First-principles data

ωB97X-D3(BJ) gives gaseous P(OEt) (name: ethoxophosphorus) a Hirshfeld atomic charge of P of 0.06 e, a net Hirshfeld charge on the ethoxide ligand of -0.06 e, a Hirshfeld spin density on P of 1.72 and a Hirshfeld spin population on the ethoxy ligand of 0.28.
ωB97X-D3(BJ) predicts that gaseous PF2 (name: phosphorus difluoride) has a Hirshfeld atomic charge of P of 0.28 e, a Hirshfeld (stockholder) charge of each F atom of -0.14 e, a Hirshfeld spin density on P of 0.83 and a Hirshfeld spin population per F atom of 0.09.
ωB97X-D3(BJ) predicts that gaseous PF2Cl⁻ (doublet, anion of: chlorodifluorophosphine) has a Hirshfeld atomic charge of P of 0.09 e, a lowest net atomic charge on F from Hirshfeld population analysis of -0.27 e, a highest net charge on an individual fluorine atom from Hirshfeld population analysis of -0.19 e, a Hirshfeld atomic charge of Cl of -0.63 e, a Hirshfeld spin density on P of 0.81 and a least positive Hirshfeld spin population of any fluorine atom of 0.07.
ωB97X-D3(BJ) gives gaseous PH2 (name: phosphorus dihydride) a Hirshfeld atomic charge of P of 0.02 e, a Hirshfeld (stockholder) charge of each H atom of -0.01 e, a Hirshfeld spin density on P of 0.93 and a Hirshfeld spin population per H atom of 0.03.
ωB97X-D3(BJ) predicts that gaseous PCl2(OiPr) (name: dichloro(isopropoxy)phosphine) has a Hirshfeld atomic charge of P of 0.27 e, a Hirshfeld (stockholder) charge of each Cl atom of -0.12 e and a Hirshfeld (stockholder) charge of the isopropoxy moiety of -0.04 e.
ωB97X-D3(BJ) gives gaseous PH2(OH)⁺ (doublet, cation of: hydroxyphosphine) a Hirshfeld atomic charge of P of 0.64 e, a Hirshfeld partial charge of each terminal H ligand at the P center of 0.10 e, a sum of Hirshfeld atomic charges over the OH ligand of 0.15 e, a Hirshfeld spin density on P of 0.71, a spin population (Hirshfeld) of each terminal hydrogen attached to the central phosphorus of 0.06 and a Hirshfeld spin density on the hydroxide ligand of 0.18.
ωB97X-D3(BJ) gives gaseous PEt2⁻ (singlet, anion of: diethylphosphorus) a Hirshfeld atomic charge of P of -0.45 e and a Hirshfeld partial charge of each Et group of -0.28 e.
ωB97X-D3(BJ) predicts that gaseous POF2⁻ (singlet, anion of: difluorooxophosphorus) has a Hirshfeld atomic charge of P of 0.05 e, a Hirshfeld atomic charge of O of -0.53 e and a Hirshfeld (stockholder) charge of each F atom of -0.26 e.
ωB97X-D3(BJ) gives gaseous PCl2 (name: phosphorus dichloride) a Hirshfeld atomic charge of P of 0.15 e, a Hirshfeld (stockholder) charge of each Cl atom of -0.08 e, a Hirshfeld spin density on P of 0.76 and a Hirshfeld spin population per Cl atom of 0.12.
ωB97X-D3(BJ) predicts that gaseous PFCl⁻ (singlet, anion of: chlorofluorophosphorus) has a Hirshfeld atomic charge of P of -0.40 e, a Hirshfeld atomic charge of F of -0.26 e and a Hirshfeld atomic charge of Cl of -0.34 e.
ωB97X-D3(BJ) gives gaseous PF3 (name: phosphorus trifluoride) a Hirshfeld atomic charge of P of 0.40 e and a Hirshfeld (stockholder) charge of each F atom of -0.13 e.
ωB97X-D3(BJ) gives gaseous PCl2(NEt2) (name: dichloro(diethylamino)phosphine) a Hirshfeld atomic charge of P of 0.22 e, a lowest net atomic charge on Cl from Hirshfeld population analysis of -0.14 e, a highest net charge on an individual chlorine atom from Hirshfeld population analysis of -0.11 e and a sum of Hirshfeld atomic charges over the diethylamido ligand of 0.03 e.
ωB97X-D3(BJ) predicts that gaseous PF5 (name: phosphorus pentafluoride) has a Hirshfeld atomic charge of P of 0.61 e, a lowest net atomic charge on F from Hirshfeld population analysis of -0.16 e and a highest net charge on an individual fluorine atom from Hirshfeld population analysis of -0.10 e.
ωB97X-D3(BJ) predicts that gaseous PO(OH)⁻ (doublet, anion of: hydroxooxophosphorus) has a Hirshfeld atomic charge of P of -0.21 e, a Hirshfeld charge of the lone O atom attached to the central P atom of -0.54 e, a sum of Hirshfeld atomic charges over the OH ligand of -0.25 e, a Hirshfeld spin density on P of 0.72, a Hirshfeld N_α − N_β for the terminal O on the central P of 0.20 and a Hirshfeld spin density on the hydroxide ligand of 0.08.